Calculated properties

According to MS-PBEl, a neutral interstitial hydrogen atom in Ge2OF4 (Cc, monoclinic) (28-atom cell, from the pure elements) (remark: doubtful: it includes the strain energy of another functional's geometry) has a ΔE_f of 0.93 eV.
According to r²SCAN, a neutral magnesium vacancy in Sr2MgS3 (P-3m1, trigonal) (24-atom cell) (remark: doubtful: the moment doesn't fit the electron count, so bands are partly filled on this k-mesh) has a total magnetization of the cell of 1.898 μ_B and a highest spin magnetic moment among all atomic sites of 0.248 μ_B.
At the r²SCAN level, a neutral titanium vacancy (site 1 of 2) in NbWTi2O8 (Cmm2, orthorhombic) (24-atom cell) (remark: doubtful: the average over energy may be far from the value at the Fermi level itself, and can even change the other way) shows a density of electronic states g(E) within roughly 0.4 eV on either side of the Fermi level of 0.229 states/eV per atom.
According to r2SCAN0, hafnium oxide (Pbcn, orthorhombic) has a computed E_g of 7.55 eV. When HfO2 (phase not stated) is measured, the band gap is 5.8 eV.
At the LDA level, the (110) surface plane of B2 YAl (10.1 Å film) shows a computed E_g of 0.00 eV.
At the MACE-MPA-0 (machine-learned potential) level, neutral antisite phosphorus on the gallium sublattice (site 4 of 4) in Ga4Al2N5P (Cm, monoclinic) (36-atom cell, from the pure elements) shows a ΔE_f of 2.03 eV.
According to PBEsol, a neutral Mn-on-Mg antisite (next to 12 Mg) in Mg14YMn (P-6m2) (32-atom cell) has an average nearest-neighbor outward relaxation at the defect site of -0.055 Å and a greatest distance moved by any host atom of 0.130 Å.
At the MS0 level, the neutral sulfur self-interstitial in HgSnS (P-1, triclinic) (36-atom cell, from the pure elements) (remark: doubtful: it includes the strain energy of another functional's geometry) shows a ΔE_f of 0.39 eV.
At the r2SCAN+SOC level, a niobium atom occupying a tungsten lattice site (next to 6 V and 2 W) in V3W5 (Im-3m, cubic) (1 in 20) shows a density of electronic states g(E) within roughly 0.4 eV on either side of the Fermi level of 0.705 states/eV per atom.
According to PBEsol+D3(BJ), a neutral gold vacancy in K2AuAgO4 (Amm2, orthorhombic) (32-atom cell) has a total magnetization of the cell of 2.97 μ_B and a highest spin magnetic moment among all atomic sites of 0.486 μ_B.
At the PBEsol level, the (100) surface plane of YSc2N3 (P4/nmm, tetragonal) (6.5 Å film) shows an IP of 3.21 eV.
At the PBEsol level, the (001) surface plane of TiTaB3 (Cmcm, orthorhombic) (10.7 Å film) shows a density of electronic states g(E) within roughly 0.2 eV on either side of the Fermi level of 0.296 states/eV per atom.
According to DD-r2SCANH, barium metasilicate (P212121, orthorhombic) has a computed largest gap near E_F of 8.289 eV and a computed HOMO-LUMO gap of 8.289 eV.
At the GW (G0W0 from r2SCAN) level, an iodine atom occupying a chlorine lattice site in ordered LiCl0.5Br0.5 (I-42d, tetragonal) (1 in 8) shows a computed largest gap near E_F of 7.199 eV and a computed HOMO-LUMO gap of 7.199 eV.
According to r²SCAN, tetratantalum hafnium pentacarbide (I4/m, tetragonal) has a length of lattice vector a of 7.104 Å and a c-axis length of 4.492 Å.
At the vdW-DF level, the (010) surface plane of NbVO5 (P21/m, monoclinic) (3.7 Å film) shows a computed E_g of 2.32 eV.
At the r²SCAN level, neutral antisite gallium on the antimony sublattice (site 2 of 6) in ordered In0.875Ga0.125Sb (Pmm2, orthorhombic) (32-atom cell, from the pure elements) (remark: doubtful) shows a ΔE_f of 1.35 eV.
At the SevenNet-l3i5 (machine-learned potential) level, a neutral Ge vacancy in ScGeNbO6 (P42nm) (36-atom cell, from the pure elements) shows a ΔE_f of 10.07 eV.
According to HSE06, Se substituting for I (site 2 of 3) in La6Ge3I5 (P-1) (1 in 10) has an energy of substitution of -0.04 eV.
According to HSE06, Co substituting for Ge (site 1 of 2) in Ge (P43212) (1 in 48) has an energy of substitution of 2.53 eV.
At the r2SCANh level, chalcopyrite-type BeSiP2 shows a computed largest gap near E_F of 1.962 eV and a computed HOMO-LUMO gap of 1.962 eV.
At the BLYP level, Ti3Rh2Pt2 (C2/m, monoclinic) shows a computed E_g of 0.00 eV.
According to r²SCAN, a copper atom occupying a rhodium lattice site in HfRhCoIn (I-4m2, tetragonal) (1 in 8) has an energy of substitution of 1.46 eV.
According to MACE-MPA-0 (machine-learned potential), the (11-20) surface of BaLaNO (R3m) (5.7 Å film) has an E_surf of 0.94 J/m².